Computed values

## IrRhNi2Al4 (No. 166)
DFT-r2SCAN results
V/N: 12.7 Å3/atom

## TaVCrC2 (R3m), N substituting for C (next to 3 Ta and 3 V), 1 in 14
DFT-r2SCAN results
N(E) within ~0.4 eV of EF: 0.681 states/eV per atom

## α-MnS
DFT-r2SCAN results
net magnetization: 2.49 μB per atom

## Ru5Rh (No. 155), neutral interstitial C atom (C_{i}), cell size N_atoms = 24
HSE12s results
N(E) within ~0.4 eV of EF: 0.710 states/eV per atom

## La3Se2S (No. 164), neutral La vacancy (V_{La}) (next to 3 S and 3 Se), relative to the pure elements, supercell of 24 atoms
DFT-r2SCAN results
ΔEf: 2.14 eV

## stannite Cu2ZnGeS4 (I-42m), Ir substituting for Cu, 1 in 8
AM05 results
remark: doubtful: the moment doesn't fit the electron count, so bands are partly filled on this k-mesh
total spin magnetic moment of the cell: 0.678 μ_B
highest spin moment of any atom: 0.333 μ_B

## AgZn2AlO4 (No. 121), N at the O position (N_{O}), 1 of 20 replaced
r²SCAN+D3(BJ)-ATM results
calculated largest energy gap near the Fermi level: 0.646 eV
calculated occupied-unoccupied gap: 0.646 eV

## ordered Zr1.5Ti1.5CN2 (No. 25)
HSE03 results
N(E) within ~0.4 eV of EF: 0.278 states/eV per atom

## ordered TlOCl0.5Br0.5 (No. 25)
HSE06+D3 results
calculated energy gap: 1.81 eV

## YCu6Ge2 (No. 123), neutral Cu vacancy (V_{Cu}) (6-fold site), relative to the pure elements, supercell of 36 atoms
DFT-HSE06 results
remark: doubtful: it includes the strain energy of another functional's geometry
ΔEf: 0.75 eV

## Cr3Al4 (I4/mmm), (100) surface, 6.0 Å film
DFT-r2SCAN results
remark: doubtful
highest spin moment of any atom: 3.792 μ_B

## NbMo15 (No. 221), neutral Nb antisite on the Mo site (Nb_{Mo}) (site 4 of 4), cell size N_atoms = 32
DFT-r2SCAN results
N(E) within ~0.4 eV of EF: 0.533 states/eV per atom

## (010) K2PdF3Br surface (No. 38), slab thickness = 19.8 Å
DFT-PBEsol results
E_surf: 0.37 J/m²

## (010) Bi5Sb7 surface (No. 8), slab thickness = 19.9 Å
DFT-PBEsol results
vacuum work function: 4.26 eV

## BaO2F (No. 160)
DFT-r2SCAN results
N(E) within ~0.4 eV of EF: 0.837 states/eV per atom

## GeSi2 (No. 194), Sb at the Ge position (Sb_{Ge}), 1 of 12 replaced
DFT-r2SCAN results
lattice constant a: 3.898 Å
unit cell dimension c: 19.32 Å
avg. dopant–NN distance (4 neighbors): 2.597 Å
ΔV_atom/V_atom: 1.292 %

## (100) MoAs2 surface (No. 36), slab thickness = 9.7 Å
DFT-r2SCAN results
E_surf: 1.90 J/m²

## (010) Ti5TaCo6 surface (No. 65), slab thickness = 18.8 Å
DFT-r2SCAN results
remark: doubtful
vacuum work function: 4.17 eV

## Ag2VAsO6 (No. 2), Hf at the vanadium position (Hf_{V}), 1 of 4 replaced
DFT-PBEsol results
total spin magnetic moment of the cell: 1 μ_B
highest spin moment of any atom: 0.214 μ_B

## (0001) MgGa2 surface (No. 194), slab thickness = 3.4 Å
r²SCAN+SOC results
vacuum work function: 4.27 eV

## Co3N (No. 182), Ge at the Co position (Ge_{Co}), 1 of 18 replaced
DFT-r2SCAN results
remark: doubtful
lattice constant a: 4.656 Å
unit cell dimension c: 4.196 Å
avg. dopant–NN distance (2 neighbors): 2.275 Å
ΔV_atom/V_atom: 4.043 %

## Hf5S2Se6Te2 (P3m1), P substituting for Te (site 1 of 2), 1 in 6
PET-OMat-S (machine-learned potential) results
remark: doubtful: it includes the strain energy of another functional's geometry
substitutional energy: 0.86 eV

## Cd3HgZn3Te7 (No. 160), vanadium at the Zn position (site 1 of 3), 1 of 9 replaced
r²SCAN+rVV10 results
total spin magnetic moment of the cell: 3 μ_B
highest spin moment of any atom: 2.663 μ_B

## (110) CrMn2Ga surface (No. 123), slab thickness = 8.0 Å
vdW-DF2 results
remark: doubtful
N(E) within ~0.2 eV of EF: 1.188 states/eV per atom
spin polarisation near the Fermi level: -2.62 %
highest spin moment of any atom: 3.456 μ_B